Simulation summary

## SrTeO4, (100) film, about 8 Å thick, with Se for the outermost O
HISS results
theoretical smallest direct gap: 2.331 eV

## BaAs3 in C2/m
rVV10 results
theoretical band gap: 0.36 eV

## NbW3S3Se5 in Pm, neutral Se-site vacancy (V_Se) (site 4 of 5), relative to the pure elements, supercell of 24 atoms
vdW-DF2 results
remark: doubtful: it includes the strain energy of another functional's geometry
formation energy: 1.44 eV

## Zn4SbP3I4 in Cm
DFT (LDA) results
formation energy: -0.48 eV/atom

## Zr4AlGe7 in C2, neutral Al-on-Ge antisite (site 5 of 5), 48-atom cell, from the pure elements
DFT (LDA) results
remark: doubtful: it includes the strain energy of another functional's geometry
formation energy: 0.25 eV

## Na2LaBiTe4 in P2/m, neutral Na-site vacancy (V_Na) (site 2 of 2), relative to the pure elements, supercell of 32 atoms
r2SCAN+D4 results
formation energy: 3.22 eV

## Lu2BiO2 in I4/mmm
DFT-PBEsol results
remark: without LO-TO splitting
highest zone-center phonon frequency: 564 cm-1

## SrCuZn2Ga(100) slab in Imm2, t_film = 8.5 Å
DFT-PBEsol results
work function: 3.48 eV